First-principles data

[LDA] PtSSe [P3m1], neutral S antisite on the Se site (site 2 of 4), 36-atom supercell, elemental reference states (remark: doubtful: it includes the strain energy of another functional's geometry): energy of formation = -0.39 eV
[BLYP+D3(BJ)] CuK2P [Cmcm], neutral P monovacancy, 32-atom supercell, elemental reference states (remark: doubtful: it includes the strain energy of another functional's geometry): energy of formation = 4.19 eV
[MACE-MPA-0 (machine-learned potential)] Al2AgLiS4 [I-42m], neutral S monovacancy, 40-atom supercell, elemental reference states: energy of formation = 3.06 eV
[PET-MAD-S 1.6 (machine-learned potential)] AgCaRb2F6 [P4/mmm], neutral F monovacancy (next to 2 Ca), 30-atom supercell, elemental reference states: energy of formation = 2.99 eV
[HSE06] SnIn5Ag3 [Cm], neutral Ag antisite on the In site (site 3 of 5), 27-atom supercell, elemental reference states (remark: doubtful: it includes the strain energy of another functional's geometry): energy of formation = 0.01 eV
[MACE-MPA-0 (machine-learned potential)] Ga3Pt4MnCa2 [P-4m2], neutral Ga antisite on the Pt site (site 1 of 3), 30-atom supercell, elemental reference states: energy of formation = 1.16 eV
[r2SCAN] Ga3Sc7N2 [Cmmm], neutral Ga monovacancy (next to 2 Ga and 10 Sc), 24-atom supercell, elemental reference states: energy of formation = 2.97 eV
[HSE06] SnInSr2 [Fm-3m], neutral Sr monovacancy, 32-atom supercell, elemental reference states (remark: doubtful: it includes the strain energy of another functional's geometry): energy of formation = 1.21 eV
[r2SCAN] InMgCa [I4/mmm], neutral O in an interstitial position, 30-atom supercell, elemental reference states: energy of formation = -4.64 eV
[r2SCAN] Sn3In8Sr3 [C2/m], neutral In monovacancy (5-fold site), 28-atom supercell, elemental reference states (remark: doubtful: it includes the strain energy of another functional's geometry): energy of formation = 0.16 eV
[HSE06] ZnAgCaSi2 [I-4m2], neutral Ag monovacancy, 25-atom supercell, elemental reference states (remark: doubtful: it includes the strain energy of another functional's geometry): energy of formation = 0.98 eV
[PBEsol] AlW4NbN6 [P3m1], neutral N monovacancy (site 2 of 6), 48-atom supercell, elemental reference states: energy of formation = 1.43 eV